TASK gives hexagonal LaSH (P-6m2, #187) (P = 6 GPa) a calculated electronic band gap of 3.1 eV. r²SCAN gives orthorhombic potassium peroxide (Cmce, #64) (uniaxial [100] strain of -1.5%) a calculated electronic band gap of 3.0 eV. GGA-PBEsol gives monoclinic ordered Ge0.75Si0.25 (C2/m, #12) (uniaxial [100] strain of +1.5%) a calculated electronic band gap of 0.2 eV. GGA-PBEsol gives tetragonal CuVAl (I4mm, #107) a calculated electronic band gap of 0.0 eV. r²SCANh gives RbCrVCl6 (P-31c) (+1% biaxial strain in the (0001) plane) a calculated electronic band gap of 1.6 eV. TASK gives orthorhombic Fe4PtPdNi2 (Cmmm, #65) a calculated electronic band gap of 0.0 eV. GGA-PBEsol gives ZrCd3 (Pm-3m) a calculated electronic band gap of 0.0 eV. HSE gives tetragonal Sr2Cd3ZnGa4 (P-4m2, #115) a calculated electronic band gap of 0.0 eV. HSE predicts that tetragonal Sc2VAsO8 (I-4, #82) (uniaxial [001] strain of +1%) has a calculated electronic band gap of 4.3 eV. DD-r²SCANH predicts that alpha-tetrathiafulvalene (C6H4S4) (P = 6 GPa) has a calculated electronic band gap of 2.1 eV. r²SCAN predicts that hexagonal Ta12AlSi5C6 (P-62m, #189) has a calculated electronic band gap of 0.0 eV. rev-vdW-DF2 predicts that orthorhombic PtNO2F6 (Cmmm, #65) has a calculated electronic band gap of 0.0 eV.